formula  symmetry  method  remark  result
Fe1 Ge1 O1 Se1  P2_12_12_1  r²SCAN shifted to the HSE06 gap  -  refractive index at long wavelengths 2.98; electronic permittivity 8.90; refractive index at 589 nm 3.62; birefringence at long wavelengths 0.199; birefringence at 589 nm 0.387; onset of direct absorption at 1 per μm 1.81 eV
Bi1 Br2 O2 Y1  P4mm  r²SCAN+rVV10  -  field gradient Vzz (O) -3.78 ×10²¹ V/m²; field gradient's asymmetry (O) 0.76; quadrupole coupling size (O) 2.34 MHz; highest NQR line (O) 0.644 MHz
chalcopyrite CuBS2  -  DFT (r2SCAN)  -  quadrupole coupling size (B) 0.014 MHz; highest NQR line (B) 0.007 MHz; field gradient Vzz (S) -11.3 ×10²¹ V/m²; field gradient's asymmetry (S) 0.92; quadrupole coupling size (S) 19.0 MHz; highest NQR line (S) 10.8 MHz
In1 La4 Sb2  I-42d  r²SCAN+rVV10  -  states at the Fermi level per eV per atom of its element (La 5d) 1.21; states at the Fermi level per eV per atom of its element (La 4f) 0.088; states at the Fermi level per eV per atom of its element (In 5s) 0.010; states at the Fermi level per eV per atom of its element (In 5p) 0.26; states at the Fermi level per eV per atom of its element (Sb 5s) 0.011; states at the Fermi level per eV per atom of its element (Sb 5p) 0.090
Sr3SbAs  P21/c  r²SCAN+rVV10  -  energy of formation -1.27 eV per atom
Ag7 Ga2  P-31m  DFT (r2SCAN)  -  elastic constant (C11) 141 GPa; elastic constant (C12) 84.5 GPa; elastic constant (C13) 70.0 GPa; elastic constant (C33) 152 GPa; elastic constant (C44) 19.9 GPa; elastic constant (C15) 11.8 GPa
Bi2 Sc1 Ti2 Zr1  I4mm  DFT (r2SCAN)  -  field gradient Vzz (Sc) -2.64 ×10²¹ V/m²; field gradient's asymmetry (Sc) 0.08; quadrupole coupling size (Sc) 14.0 MHz; highest NQR line (Sc) 3.01 MHz; field gradient Vzz (Zr) -7.07 ×10²¹ V/m²; field gradient's asymmetry (Zr) 0.06
Eu1 Pb1  P4/mmm  DFT (r2SCAN)  -  mean Bader basin volume (Eu) 22.8 Å³; mean Bader basin volume (Pb) 39.7 Å³
C2 Cl9 Pr5  P-1  hybrid DFT (HSE06)  4f levels left out  calculated least direct gap 2.25 eV
Cu1 Hf8 Pd3  P4/mmm  DFT (r2SCAN)  -  wavelength (dip in reflectance) 420 nm; reflectance (dip in reflectance) 52 %
La4In  P21/c  DFT (r2SCAN)  -  shear modulus 8.5 GPa; Young's modulus 23.5 GPa; Poisson ratio 0.38; density 6.63 g/cm³; hydrostatic bulk modulus 33.2 GPa; universal anisotropy index 25
Cu4 Ga2 Sr3  C2/m  DFT (r2SCAN)  -  reflectance (450 nm) 57 %; reflectance (550 nm) 63 %; reflectance (633 nm) 63 %; reflectance (650 nm) 63 %